Ba2 Mg12 Zn7 (P-6, No. 174) / r2SCAN / cell volume per atom 23 Å³/atom
In1 Mn1 Ni1 Pt1 (F-43m, No. 216) / r2SCAN / Fermi-level density of states 0.62 per eV per atom